bond-breaking step RhH(CO)4* → Rh(CO)4* + hydrogen adatom on rhodium (111) with a preadsorbed NH density of 6.0 nm⁻², periodic surface cell of 1.01 square nanometres
functional: r²SCAN+rVV10//rev-vdW-DF2
remark: the same calculation in rev-vdW-DF2 missed its lab check on clean surfaces' barriers; a bond is so stretched that an adsorbate may be little more than its pieces; the layer rearranges into a higher form than its reference, and a lower one may exist; an adsorbed state may be short-lived; it may split as it lands; the slab's lower magnetic state isn't used; the top lies below the separated reactants or products
activation energy (E_a) relative to the adsorbed reactant state: -0.04 eV

loss of one O atom from adsorbed CCO to the Ir(100) surface, leaving C2* and O*
functional: rev-vdW-DF2
remark: this method missed its lab check
activation energy (E_a) relative to the adsorbed reactant state: 2.50 eV

reaction Ru(EtCp)(dmpd)* → Ru(CH3C(CH)CHC(CH2)CH3)(EtCp)* + H* on Ru(0001) precovered with 7.5 CO per nm², 1.59 nm² cell, dmpd: 2,4-dimethylpentadienyl
functional: r²SCAN+rVV10//rev-vdW-DF2
remark: the same calculation in rev-vdW-DF2 missed its lab check on clean surfaces' barriers
activation energy (E_a) relative to the adsorbed reactant state: 0.53 eV
transition-state destabilisation relative to the clean surface, both energies referenced to the gas (positive = less stable): -0.15 eV

bond-breaking step N2H4* → NH2NH* + hydrogen adatom on molybdenum (321) with a preadsorbed NH density of 12.6 nm⁻², periodic surface cell of 1.11 square nanometres
functional: r²SCAN+rVV10//rev-vdW-DF2
remark: the same calculation in rev-vdW-DF2 missed its lab check on clean surfaces' barriers
activation energy (E_a) relative to the adsorbed reactant state: 0.58 eV
reverse barrier height, E_b,rev, from products at infinite separation on the surface: 1.93 eV
transition-state destabilisation relative to the clean surface, both energies referenced to the gas (positive = less stable): 0.74 eV